DFT results

Q: What does r²SCAN+rVV10 give for m-WO₃(001), initially bare, θ(HF) = 0.9 nm⁻² (1.08 nm² cell)?
A: The VBM of the upper half of the slab vs. vacuum is -8.22 eV and the LUMO level of the upper half of the slab relative to vacuum is -6.65 eV.

Task: estimate the HSE06//r²SCAN+rVV10 result for fluorinated α-Al2O3(0001), with 15.3 bridging F per nm² (1.37 nm² cell).
Answer: VBM of the upper half of the slab vs. vacuum -10.19 eV and LUMO level of the upper half of the slab relative to vacuum -1.50 eV